crystal; space group; system; functional; remark; result
H_i in amorphous InGaZnO4 generated with a cooling rate of 3 K/ps; -; -; HSE06 (relaxed in HSE06); "a learned potential made the glass; the activation energy is too high, to judge by measurements"; standard deviation over samples of the barrier to long-range migration out of the deepest site, charge state +1 0.08 eV
InAlP2 (P-4m2) with Cd on 6.25% of the Al sites (6.8×10²⁰ cm⁻³); -; ordered alloy, periodic array of neutral dopants, at the undoped r2SCAN lattice, no spin-orbit coupling; HSE06 on r2SCAN geometries; not checked against measurements; depth of the Fermi level below the VBM (pristine host, same hole density, compensating jellium) 0.233 eV
β-Ga2O3; C2/m; interstitial C, charge +4; hybrid DFT (HSE06); -; "d(C–O) to the closest O atom 1.25 Å; C–O distance (2nd to 3rd nearest O atoms) 1.31 Å"
the reaction Rh(CH2CHCH2)* → Rh* + CH2CHCH2* on Al/Rh-terminated RhAl(110) precovered with 3.0 I per nm²; -; 1.01 nm² cell; harmonic transition-state theory on optB88-vdW//rev-vdW-DF2; "the same calculation in rev-vdW-DF2 missed its lab check on clean surfaces' barriers; DFT didn't follow the whole path"; "log10 kf(200 °C) in s⁻¹ 0.9; log10 kf(300 °C) in s⁻¹ 3.1; log10 kf(400 °C) in s⁻¹ 4.7; log10(k_rev/s⁻¹) at 300 °C, per site at unit coverages 4.7"